compound; system; theory; remark; result
reaction Ni(CH3CH(CH3)NCHCHNC(CH3)CH3)(iPr-dad)* → Ni(iPr-dad)* + CH3CH(CH3)NCHCHNC(CH3)CH3* on Al/Ni-terminated NiAl(110); iPr-dad: 1,4-diisopropyl-1,4-diazabutadiene; harmonic transition-state theory on rev-vdW-DF2; "this method missed its lab check on barriers; the barrier may be far too high, as the path may not begin at the reactant's lowest pose"; "log10(k_1/s⁻¹), forward step, T = 200 °C 2.7; log10(k_1/s⁻¹), forward step, T = 300 °C 4.4; log10(k_1/s⁻¹), forward step, T = 400 °C 5.6; log10(k_rev/s⁻¹) at 300 °C, per site at unit coverages -0.1"
amorphous-phase In2O3; "In atom (bonded to 5 O; to 6 O without the defect; 2.59 Å from the defect) at an O vacancy (charge +2; the missing O was bonded to 4 In; nearest metals In at 1.9 Å, In at 2.3 Å, In at 2.6 Å, In at 2.8 Å and In at 3.0 Å)"; HSE06 on r²SCAN geometries; "such values missed their lab check, which had only other elements; a learned potential made the glass"; indium-115 quadrupolar coupling C_Q -169 MHz
reaction NiCp2* + O* → Ni(cyclo[CCHCHCHCH])(Cp)* + OH* on Ni(111); -; optB88-vdW//rev-vdW-DF2; this method puts whole depositions too far uphill; energy of reaction with all species adsorbed separately -1.64 eV
5-atom Al cluster on the Co(0001) surface; no reaction with the surface; r²SCAN+rVV10; "this method missed its lab check; a larger cell may hold a lower, longer shape; the program warned about an electronic state"; energy of the heaped or upright form less the flat-lying form 0.76 eV
H-substituted ZnO (P63mc, O-site dopant fraction 6.25%, dopant concentration 2.6×10²¹ cm⁻³); ordered doping, neutral 3m-symmetry centers, lattice parameters constrained to undoped r2SCAN values, excluding spin-orbit coupling; r2SCAN meta-GGA; "not checked against measurements; another form is close in energy, and other methods may prefer it"; "VBM shift upon doping, with host-core alignment -0.048 eV; retained spectral weight at the valence band maximum (VBM) 77 %; H-projected weight of the valence-band edge 0.0 %; change in CBM energy due to doping, with the host atom cores as reference 0.370 eV; CBM spectral weight 90 %; H share of the CB edge 4.5 %"
α-cristobalite SiO2(101) with 4.9 single silanols per nm²; "surface O atom (bonded to H and Si, and to Hf of the adsorbate; donating an H bond to O; 0.1 Å below the adsorbate-free surface's top heavy atom) beside the adsorbed product of the step O-HfCl3* + H2O2 → O-HfCl2(OOH)* + HCl (earlier: HfCl4 binds at O-H and loses Cl as HCl), coverage 0.61 per nm²"; r²SCAN ΔSCF on r²SCAN+rVV10 geometries; "its lab check passed, but had no case like this; the product may have lower forms"; "O 1s XPS peak position on a binding-energy scale zeroed at the adsorbate-free surface's vacuum level and calibrated with one measured line 539.44 eV; O 1s core-level shift with respect to the substrate line 1.47 eV; initial-state part of BE(O 1s) − BE(substrate O 1s) 1.35 eV; O 1s final-state shift vs. the substrate line 0.12 eV"
arsenic–lead neutral-atom pair in isolation; collision treated classically, repulsive wall only, lowest state found, as a function of relative translational energy; scalar-relativistic r²SCAN; not checked against measurements; "momentum-transfer cross section at 100 eV 5.02 Å²; momentum-transfer cross section at 300 eV 3.27 Å²; momentum-transfer cross section at 1000 eV 1.88 Å²; momentum-transfer cross section at 3000 eV 1.03 Å²"
a-In-Zn-O (cation ratio In:Zn = 5:1); In atom (bonded to 6 O at 2.07 to 2.31 Å), defect-free, melt-quenched sample 1; r²SCAN with semicore states; "such values missed their lab check, which had only other elements; a learned potential made the glass"; indium-115 quadrupolar coupling C_Q 105 MHz
initially clean Rh(111) after adsorption of 16.1 H atoms per nm²; simulation cell with a 0.75 nm² cross-section parallel to the surface; RPBE//r²SCAN+rVV10; "r2SCAN+rVV10 missed its lab check on level shifts; r2SCAN+rVV10's magnetism here may be an artefact"; "surface work function 5.00 eV; modification-induced work function change, ΔΦ 0.01 eV"
Pca2₁ HfO2 with 3.12% Mg on cation sites, compensated by vacancies on 1.56% of O sites; (111) film, -2% biaxial strain, one Hf31MgO63 SQS; DFT-LDA; not checked against measurements; "a-axis lattice parameter 5.131 Å; unit-cell edge b 4.948 Å; c 4.976 Å"
amorphous Ta2O5 with 4.7×10¹⁴ OH/cm²; "reaction O-[C3H9Si]* + Hf(NMe2)4 → O-Hf(NMe2)3* + [C3H9Si]NMe2 (Hf(NMe2)4 = tetrakis(dimethylamido)hafnium) at a full inhibitor layer of (dimethylamino)trimethylsilane (bound by SiMe3(NMe2) + H* → SiC3H9* + C2H7N; 3.9 per nm²), less one molecule per cell,, surface cell area 1.27 nm², p = 10 Pa"; transition-state theory on rev-vdW-DF2//r²SCAN+rVV10; "not checked against measurements; from a constrained structure, not a true saddle; one patch of a glass that a learned potential made; the slab has a lower form; with estimated vibrations"; log k (base 10, k in s⁻¹) for the surface reaction from the adsorbed state at 250 °C -10.6
gas-phase CO⁺ formation via e⁻ + RuCl2(CO) → RuCl2 + CO⁺ + 2e⁻; -; PBE0-D3(BJ)//ωB97X-D3(BJ); not checked against measurements; thermochemical threshold at 0 K 15.43 eV
clean GaAs(110) surface; etch step HCl(g) → Cl (on 1 Ga) + H (on 1 As) (HCl splitting its H-Cl bond, starting over Ga and As), computational cell spanning 1.35 nm² in the surface plane; rev-vdW-DF2//r²SCAN+rVV10; "not checked against measurements; a barrierless path may exist; a lower path may exist"; "E_a (from the adsorbed state) 0.39 eV; E(TS) − E(separated reactants) 0.12 eV; back-reaction barrier 1.28 eV; overall activation barrier ΔE‡ (largest uphill difference between any state and a subsequent one) 0.39 eV"
gas-phase silyl group transfer between AlH(CH3)2 and Si2H6 producing Al(SiH3)(CH3)2 and SiH4; -; transition-state theory with Eckart tunneling on ωB97M-V//ωB97X-D3(BJ); not checked against measurements; "log10 per-collision reaction probability (HPL, 100 °C) -15.1; log10 per-collision reaction probability (HPL, 200 °C) -13.0; log10 per-collision reaction probability (HPL, 300 °C) -11.6; log10 per-collision reaction probability (HPL, 400 °C) -10.7"
wurtzite GaN with Nd on 8.33% of the cation sites; stress-free, one quasi-random Ga44Nd4N48 cell, uniform polarization reversal through the layered hexagonal structure; DFT-LDA; "the same calculation in r2SCAN+rVV10 missed its lab check; real films switch at far lower fields"; "E_c,int from the path's maximum slope, forward direction 36.8 MV/cm; homogeneous-switching coercive field from the path's steepest slope, backward 36.6 MV/cm"
bare (001) surface of C54-TiSi2; "surface Ti atom (bonded to 7 Si, and to C of the adsorbate; level with the adsorbate-free surface's top heavy atom) beside intact adsorbed SiMe3(NHSiMe3), 0.64 nm⁻² coverage"; r²SCAN ΔSCF on r²SCAN+rVV10 geometries; "its lab check passed, but had no case like this; the thin slab distorts; the surface is metastable, as it has a lower form; a bond of the surface opens"; "Ti 2p3/2 core-level shift with respect to the substrate line 0.57 eV; initial-state part of BE(Ti 2p3/2) − BE(substrate Ti 2p3/2) 0.94 eV; Ti 2p3/2 final-state shift vs. the substrate line -0.37 eV"